DFT results

With r2SCAN+D3(BJ), we obtain for 1T-niobium disulfide (uniaxial ε_[1-100] = +2.4%, ε_⊥ = 0) a computed E_gap of 0.00 eV. Measurements on unstrained NbS2 (2H, P63/mmc) find a band gap of 0 eV (a metal, no gap).